Computed values

formula; space group; system; functional; remark; electron effective mass m* [m₀]
SrCu6F8; R-3; +2.25% biaxial strain in the (0001) plane; DFT (r2SCAN); -; 1.05
BaAgN; C2/c; -; DFT (r2SCAN); -; 0.30
Sn2PtS6; P-3m1; -; DFT-LDA; -; 0.44
Cu2CdSiTe4; Ama2; -; PBEsol+D3(BJ); -; 0.08
Ta2MoO8; Cmm2; +2.25% shear strain between [010] and [001]; DFT (PBEsol); doubtful: the cells may differ in a second way, such as a distortion that only some of them made, so their differences needn't come from the stated change; 0.65
YS2; P21/c; -; DFT (r2SCAN); -; 0.39
KAgPtF6; P312; -; hybrid DFT (HSE06); doubtful; 4.48
TiSOCl6; P-1; -1% biaxial strain in the (001) plane; SOGGA11; doubtful; 3.42